Calculated properties

Formula; Symmetry; System; Theory; Volume [Å³/atom]
rhombohedral Ti4ZrV3C4; R3m; -; HSE06 hybrid DFT; 13
cubic CuZn6; Fm-3m; -; TM; 14
triclinic Cd2Zn4SeS5; P1; -; HSE06 hybrid DFT; 22
InAu2Sb; Pmmm; -; DFT (PBEsol); 22
monoclinic Sr2Li2HfSe5; C2/m; ε_biax = -1% in the (001) plane; PET-OMAD-S (machine-learned potential); 23
tetragonal AgSc2In; P4/mmm; -; r2SCAN meta-GGA; 21
half-Heusler TiPdSn; -; -; r2SCAN meta-GGA; 20
hexagonal Ta2PtAl3; P6_3/mmc; -; SevenNet-l3i5 (machine-learned potential); 16